* amorphous ternary oxide containing gallium and zinc in a mole ratio of 2 to 1, O atom (bonded to 2 Ga and 1 Zn; 3.56 Å from the defect) at interstitial H (charge -1; as a hydroxyl; nearest metals Ga at 2.4 Å, Ga at 2.6 Å, Ga at 2.8 Å, Ga at 2.9 Å and Ga at 3.1 Å): r²SCAN (remark: such values missed their lab check; a learned potential made the glass; metals trap two of the electrons) electric quadrupole coupling constant C_Q of the O-17 nucleus 5.94 MHz, electric-field-gradient (EFG) asymmetry η 0.41
* zinc-blende boron phosphide, H_P defect, q = +2, H relaxed off-site, no electron–phonon scattering: HSE06 (partly with r2SCAN force constants) + T-matrix and Boltzmann transport (remark: the same calculation in r2SCAN missed its lab check on dopants that give free carriers; from a small supercell, whose images affect the defect strongly) lattice thermal conductivity at room temperature for a defect concentration of 1 × 10¹⁷ cm⁻³ 532 W/m-K, 300 K lattice thermal conductivity at a defect density of 1E18 cm-3 503 W/m-K, κ_L at room temperature with 1 × 10¹⁹ defects/cm³ 358 W/m-K, phononic thermal conductivity at room temperature with 1 × 10²⁰ defects per cubic centimeter 143 W/m-K
* ZrO2 in the monoclinic P21/c phase, Al substituting on 3.12% of cation sites and Cl on 1.56% of anion sites, cell and ions relaxed to zero stress, single Zr31AlO63Cl SQS cell: GGA-PBEsol (remark: not checked against measurements) calculated band-gap energy (counting any defect levels) 3.58 eV
* niobium adatom on rhenium (0001): transition-state theory on PBEsol with r2SCAN+rVV10's prefactor (remark: the same calculation in r2SCAN+rVV10 missed its lab check on barriers) site-to-site jump frequency per path along the easiest direction at 25 °C 5.1e+08 s⁻¹, site-to-site jump frequency per path along the easiest direction at 100 °C 2.8e+09 s⁻¹, site-to-site jump frequency per path along the easiest direction at 250 °C 1.9e+10 s⁻¹, site-to-site jump frequency per path along the easiest direction at 400 °C 5.6e+10 s⁻¹